DFT results

We ran GAM on TiAlCu3 (space group R3m) (remark: doubtful: it includes the strain energy of another functional's geometry) and found that its ΔH_mix relative to TiCu4 (I4/m) and TiAl4 (I4/m) is -43.06 meV per atom.